| Crystal | System | Functional | Remark | Ce contribution to the conduction band minimum [%] | Energy of the minority-spin conduction band edge relative to the majority-spin edge [eV] |
|---|---|---|---|---|---|
| heavily cerium-doped β-Ga₂O₃ (C2/m) with dopants occupying 4.17% of the gallium sites (1.6×10²¹ atoms/cm³) | neutral dopant in a periodic supercell, site coordinated by 6 O, undoped r2SCAN lattice parameters, Cs site symmetry, without SOC | r²SCAN | not checked against measurements; dopant states pin the Fermi level, so the carrier count is an estimate | 0.8 | 0.005 |